{"formula": "Y5La3Sb8", "sg": "R-3m", "xc": "r2SCAN", "density [g/cm³]": 5.967, "mean nearest-neighbour distance [angstrom]": 3.145, "a-axis lattice constant [angstrom]": 8.976, "unit cell dimension c [angstrom]": 21.96, "average nearest-neighbor distance at the 6-coordinate La site [angstrom]": 3.229}